Simulation summary

According to optB88-vdW, the (100) surface of V5Ru2 (C2/m) (9.3 Å film) has a DOS within ~0.2 eV of E$_F$ of 1.082 states/eV per atom.
At the DFT-LDA level, the (110) facet of ZrAlMoN$_3$ (zirconium aluminum molybdenum nitride) (I4mm) (t$_{film}$ = 6.5 Å) (remark: doubtful) shows a DOS within ~0.2 eV of E$_F$ of 0.430 states/eV per atom.
At the r2SCAN+D3(BJ) level, the (100) facet of Zr$_4$N$_3$ (zirconium nitride) (I4/mmm) (t$_{film}$ = 11.4 Å) shows a DOS within ~0.2 eV of E$_F$ of 0.468 states/eV per atom.
At the HSE06 hybrid DFT level, the (110) facet of Pt-Au compound Pt$_3$Au (P4/mmm) (t$_{film}$ = 5.9 Å) shows a DOS within ~0.2 eV of E$_F$ of 0.488 states/eV per atom.